At the ωB97M-V/SMD//B3LYP-D4 level, the intermediate in the aqueous oxidation of the Si-H bond of SiH(GeH3)2-H (a cluster model of SiGe) by H2O2 with HF (3 further explicit waters, etchant at 1 mol/L, its parts already together, multistep oxidation; at this point: adduct) shows a Wiberg index of the scissile Si–H bond to the leaving group of 0.89, a central Si atomic charge (IAO) of 0.52 e, a partial charge on the leaving hydrogen from intrinsic atomic orbital analysis of -0.16 e and a Wiberg bond index of the newly formed Si–O bond of 0.31. According to ωB97M-V/SMD//B3LYP-D4, the second transition state in the aqueous oxidation of the Si-H bond of Si(SiH3)2(OH)-H (a cluster model of silicon) by ClO⁻ (3 further explicit waters, etchant at 1 mol/L, multistep oxidation; at this point: H-O forms, Si-H breaks and O-Cl breaks) has a Wiberg index of the scissile Si–H bond to the leaving group of 0.62, a central Si atomic charge (IAO) of 0.87 e and a partial charge on the leaving hydrogen from intrinsic atomic orbital analysis of -0.15 e. At the ωB97M-V/SMD//B3LYP-D4 level, the intermediate in the aqueous oxidation of the Si-H bond of SiH(GeH3)(OH)-H (a cluster model of SiGe) by H2O2 (3 further explicit waters, etchant at 1 mol/L, multistep oxidation; at this point: adduct) shows a Wiberg index of the scissile Si–H bond to the leaving group of 0.89, a central Si atomic charge (IAO) of 0.92 e and a partial charge on the leaving hydrogen from intrinsic atomic orbital analysis of -0.20 e. At the ωB97M-V/SMD//B3LYP-D4 level, the second transition state in the aqueous oxidation of the Si-H bond of Si(OH)3-H by H2O2 with NH3 (3 further explicit waters, etchant at 1 mol/L, its parts already together, multistep oxidation; at this point: H-O forms, Si-H breaks, O-O breaks and H transfer) (remark: probably too high, as this functional overestimates saddles with a long O-O bond) shows a Wiberg index of the scissile Si–H bond to the leaving group of 0.50, a central Si atomic charge (IAO) of 1.72 e and a partial charge on the leaving hydrogen from intrinsic atomic orbital analysis of -0.20 e. According to ωB97M-V/SMD//B3LYP-D4, the intermediate in the aqueous cleavage of the Si-H bond of Si(SiH3)3-H (a cluster model of silicon) by F⁻ (2 further explicit waters, etchant at 1 mol/L, associative path; at this point: adduct) has a Wiberg index of the scissile Si–H bond to the leaving group of 0.74, a central Si atomic charge (IAO) of 0.25 e, a partial charge on the leaving hydrogen from intrinsic atomic orbital analysis of -0.28 e and a Wiberg bond index of the newly formed Si–F bond of 0.25. According to ωB97M-V/SMD//B3LYP-D4, the third transition state in the aqueous cleavage of the Si-H bond of SiF3-H by HF2⁻ with NH4⁺ (3 further explicit waters, etchant at 1 mol/L, its parts already together, associative path; at this point: Si-O breaks and H transfer) has a Wiberg index of the scissile Si–H bond to the leaving group of 0.82, a central Si atomic charge (IAO) of 1.79 e and a partial charge on the leaving hydrogen from intrinsic atomic orbital analysis of -0.26 e. At the ωB97M-V/SMD//B3LYP-D4 level, the transition state in the aqueous cleavage of the Si-H bond of SiH2(SiH3)-H (a cluster model of silicon) by HF with H3O⁺ (3 further explicit waters, etchant at 1 mol/L, its parts already together, direct path with no adduct; at this point: Si-F forms, Si-H breaks and 3 H transfers) shows a Wiberg index of the scissile Si–H bond to the leaving group of 0.46, a central Si atomic charge (IAO) of 0.68 e, a partial charge on the leaving hydrogen from intrinsic atomic orbital analysis of -0.26 e and a Si-F WBO (bond being formed) of 0.36. According to ωB97M-V/SMD//B3LYP-D4, water-solvated SiH(NH₂)₂-H (initial state, bond at the dash not yet attacked) has a Wiberg index of the scissile Si–H bond to the leaving group of 0.90, a central Si atomic charge (IAO) of 1.24 e, a partial charge on the leaving hydrogen from intrinsic atomic orbital analysis of -0.20 e, an energy of the highest occupied molecular orbital of -9.402 eV and a lowest virtual orbital energy ε_L (possibly a diffuse state) of 1.186 eV.